polar o-phase (Pca21) Hf0.5Zr0.5O2 (111) film with 6 layers of metal ions and vacuum on both sides, polar axis c, Hf and Zr in alternate planes, with 1 × (OH⁻ added on the positive face and H⁺ added on the negative face), doped with 2 Gd for Hf and 1 O vacancy per 45 Å² cell, dopants in the outermost cation layer at the polarization's negative face by PBEsol on r2SCAN+rVV10 geometries (remark: the same calculation in r2SCAN+rVV10 missed its lab check; includes a lasting rearrangement of the host; the doped film is only metastable with the dopants in the middle) → segregation energy relative to the film center (negative if favorable) -0.696 eV per Gd